Simulation summary

CuO [P-1], gap: own, wavelength: 589, thickness: 30
functional: r2SCAN+U with independent particles and r2SCAN+U's gap, at long wavelengths
index of refraction n(λ → ∞) at the independent-particle level: 2.74
IPA birefringence Δn(0) in the static limit: 0.502
lab value: CuO (C2/c): refractive index = 2.54 (long-wavelength limit, n infinity); CuO (tenorite, C2/c): size of the birefringence = 0.54 (single crystal)

In3Ir4Sb3Te6 [R3], gap: HSE06, wavelength: 589, thickness: 500
functional: r2SCAN with independent particles and HSE06's gap, at long wavelengths
index of refraction n(λ → ∞) at the independent-particle level: 4.26
IPA birefringence Δn(0) in the static limit: 0.134

MgGa(CN2)2(OH) [P1], gap: HSE06, wavelength: 589, thickness: 500
functional: r2SCAN with independent particles and HSE06's gap, at long wavelengths
index of refraction n(λ → ∞) at the independent-particle level: 1.90
IPA birefringence Δn(0) in the static limit: 0.598